Calculated properties

AgCuCoSn in Pmmm, +1.5% shear strain between [010] and [100]; HSE06 (remark: without LO-TO splitting); highest Γ-point phonon frequency: 212 cm^-1
orthorhombic ordered K₀.₅Na₀.₅TaO₃ in Amm2; PBEsol (remark: without LO-TO splitting); highest Γ-point phonon frequency: 875 cm^-1
orthorhombic ordered Ga₀.₈Al₀.₂Sb₀.₄As₀.₆ in Imm2; PET-MAD-S 1.6 (machine-learned potential) (remark: without LO-TO splitting); highest Γ-point phonon frequency: 359 cm^-1
Cu4NiCd in P4/mmm; MACE-MPA-0 (machine-learned potential) (remark: doubtful: it relaxed to a cell whose proportions differ from the given one's by over 8%; without LO-TO splitting); highest Γ-point phonon frequency: 226 cm^-1
Sr2Pd4As3Sb in P-4m2; PET-OMat-S (machine-learned potential) (remark: without LO-TO splitting); highest Γ-point phonon frequency: 197 cm^-1
PtCo3Al4 in P4/mmm; MACE-MPA-0 (machine-learned potential) (remark: without LO-TO splitting); highest Γ-point phonon frequency: 363 cm^-1
orthorhombic Pt₃ZnSb₂ (platinum zinc antimonide) in Cmcm; MACE-MPA-0 (machine-learned potential) (remark: without LO-TO splitting); highest Γ-point phonon frequency: 183 cm^-1
trigonal Co₂NiSi₂ (cobalt nickel silicide) in P3m1; MACE-MPA-0 (machine-learned potential) (remark: without LO-TO splitting); highest Γ-point phonon frequency: 357 cm^-1
α-Mg, ε_biax = +3% in the (0001) plane, all other strains zero; r2SCAN (remark: without LO-TO splitting); highest Γ-point phonon frequency: 252 cm^-1 [lab value: unstrained Mg (hcp, P63/mmc): highest zone-centre phonon 7.23 THz, or 241 cm⁻¹ (290 K, Γ3+ mode, from force-constant fit to measured phonon data)]
tetragonal WCu₃Ni₄ intermetallic in I4/mmm; EAM (force field) (remark: without LO-TO splitting); highest Γ-point phonon frequency: 301 cm^-1
tetragonal ScAuAg intermetallic in I4mm; PBEsol (remark: without LO-TO splitting); highest Γ-point phonon frequency: 224 cm^-1
hcp Cd; r2SCAN (remark: without LO-TO splitting); highest Γ-point phonon frequency: 91 cm^-1
orthorhombic ordered Ga₀.₂₅Al₀.₇₅P in Pmm2, (100) biaxial strain, ε = -1.5%; GAM (remark: without LO-TO splitting); highest Γ-point phonon frequency: 454 cm^-1
hexagonal LuIrAl intermetallic in P6̄2m, ε_biax = -3.6% in the (0001) plane, all other strains zero; r2SCAN (remark: without LO-TO splitting); highest Γ-point phonon frequency: 383 cm^-1
Sr2Au2PAs in P-6m2; GAM (remark: without LO-TO splitting); highest Γ-point phonon frequency: 151 cm^-1
triclinic C₆H₂₂Br₄N₂Sn in P1̄; PET-MAD-S 1.6+D3(BJ) (machine-learned potential) (remark: without LO-TO splitting); highest Γ-point phonon frequency: 3171 cm^-1
rhombohedral Pt₂RuAl₄ intermetallic in R3m; MACE-MPA-0 (machine-learned potential) (remark: without LO-TO splitting); highest Γ-point phonon frequency: 328 cm^-1
Sr2NbO4 in I4/mmm; MACE-MPA-0 (machine-learned potential) (remark: without LO-TO splitting); highest Γ-point phonon frequency: 556 cm^-1
PtAg3 in I4/mmm; PBEsol (remark: without LO-TO splitting); highest Γ-point phonon frequency: 190 cm^-1
Sc2W in I4/mmm; PBEsol (remark: without LO-TO splitting); highest Γ-point phonon frequency: 232 cm^-1
trigonal BaMn₂O₈ (barium manganese oxide) in P3̄m1; PET-OMat-S+D3(BJ) (machine-learned potential) (remark: without LO-TO splitting); highest Γ-point phonon frequency: 976 cm^-1
orthorhombic HfMo₅ intermetallic in Cmmm; PBEsol (remark: without LO-TO splitting); highest Γ-point phonon frequency: 265 cm^-1
tetragonal Au₂CdGeTe₄ in I4̄2m; PBEsol (remark: without LO-TO splitting); highest Γ-point phonon frequency: 218 cm^-1
cubic BaMoSe₃ (barium molybdenum selenide) in Pm3̄m; PBEsol (remark: without LO-TO splitting); highest Γ-point phonon frequency: 224 cm^-1
hexagonal Ca₂AgAuAs₂ (calcium silver gold arsenide) in P6̄m2; MACE-MPA-0 (machine-learned potential) (remark: without LO-TO splitting); highest Γ-point phonon frequency: 192 cm^-1
Fe6IrAl in R-3m; PET-OMat-S (machine-learned potential) (remark: without LO-TO splitting); highest Γ-point phonon frequency: 336 cm^-1
orthorhombic SrAuSn₂ intermetallic in Cmcm; SevenNet-0 (machine-learned potential) (remark: without LO-TO splitting); highest Γ-point phonon frequency: 161 cm^-1
tetragonal Sc₂RuNi intermetallic in P4/mmm; HSE06 (remark: without LO-TO splitting); highest Γ-point phonon frequency: 329 cm^-1
monoclinic In₂AlF₆ (indium aluminum fluoride) in C2/m; SevenNet-0 (machine-learned potential) (remark: without LO-TO splitting); highest Γ-point phonon frequency: 512 cm^-1
C38H22 in P21/c, at 0.5 GPa; PET-MAD-S 1.6+D3(BJ) (machine-learned potential) (remark: without LO-TO splitting); highest Γ-point phonon frequency: 3195 cm^-1
tetragonal Mg₅Pd₄Pt intermetallic in P4/mmm; MACE-MPA-0 (machine-learned potential) (remark: doubtful: it relaxed to a cell whose proportions differ from the given one's by over 8%; without LO-TO splitting); highest Γ-point phonon frequency: 290 cm^-1
tetragonal SrRh₂SiGe in P4/nmm; PET-MAD-S 1.6 (machine-learned potential) (remark: without LO-TO splitting); highest Γ-point phonon frequency: 346 cm^-1